RbY2TlS4 (P-6m2), (11-20) surface, 10.0 Å film / HISS / ionization energy: 4.86 eV
VCo3 (Pm-3m), (111) surface, 6.0 Å film / PBEsol (remark: doubtful) / workfunction: 5.14 eV